Calculated properties

When Cd on Si's site in diamond cubic Si [Fd-3m] (charge -1, spin 1/2, about Cs symmetry, nucleus: Si with 4 Si at 2.35 to 2.36 Å, 3.72 Å from the atom with the most spin) is calculated with r2SCAN on HSE06 geometries (remark: sensitive to the k-mesh), the integrated spin magnetization in the atom's Voronoi volume is 0.031 electrons.